A-lanthanum oxide, vacancy–hafnium complex (VO–HfLa), charge -2, spin 3/2, on the O site with 4 La at a mean 2.39 Å, about C3v symmetry, nucleus: La with 7 O at 2.39 to 2.79 Å, 3.87 Å from the atom with the most spin, mean of 3 alike by HSE06 (remark: hardly checked against measurements for such a metal; the ground state is unsure; the orbital term is left out, and may be large; the isotropic part lacks core polarization) -> eigenvalue of the ¹³⁹La hyperfine interaction tensor with the smallest absolute value 0.13 MHz, intermediate-magnitude principal value of the ¹³⁹La hyperfine tensor 0.46 MHz, eigenvalue of the ¹³⁹La hyperfine interaction tensor with the largest absolute value 2.47 MHz
WF6 adsorbed on GaAs(110), with one OH on each top Ga and one H on each top As, coverage 0.74 per nm², reacted: WOF6 (with O from the surface, on Ga) by rev-vdW-DF2//r2SCAN+rVV10 (remark: not checked against measurements; the surface is metastable, as it has a lower form; other products may be lower) -> ΔE<sub>ads</sub>, reactive, from the gas phase (exothermic < 0) -1.22 eV